Calculated properties

Ga-site Al with added F close to the a-Al$_{2}$O$_{3}$/a-InGaZnO$_{4}$ interface, 6.3 Å from interface 1 on the amorphous InGaZnO$_{4}$ side | DFT-HSE06 (remark: one site in one model; shallow levels aren't counted) | energetically favored charge state with the Fermi level at the top of the valence band of amorphous InGaZnO$_{4}$: 0.00 e | q at E$_{F}$ = E$_{CBM}$ of amorphous InGaZnO$_{4}$: -1 e
oxygen-vacancy–nitrogen complex near the amorphous SiO$_{2}$/amorphous InGaZnO$_{4}$ interface (model no. 2), 5.7 Å from interface 1 on the amorphous SiO$_{2}$ side | DFT-HSE06 (remark: one site in one model; shallow levels aren't counted) | energetically favored charge state with the Fermi level at the top of the valence band of amorphous InGaZnO$_{4}$: 1 e | q at E$_{F}$ = E$_{CBM}$ of amorphous InGaZnO$_{4}$: -1 e